Compound & Space group & Theory & Result \\
\hline
PbSnTa6 & Pm-3, No. 200 & GGA-PBE & density 15.32 g/cm³; mean distance to the nearest neighbour 2.735 Å; lattice constant a 5.348 Å; mean distance from the Ta site to its 14 nearest neighbours 3.108 Å \\
O6SnSr2Ta & P4/mmm, No. 123 & r²SCAN & density 6.625 g/cm³; mean distance to the nearest neighbour 2.183 Å; lattice constant a 5.912 Å; lattice constant c 4.094 Å; mean distance from the Ta site to its 6 nearest neighbours 1.993 Å \\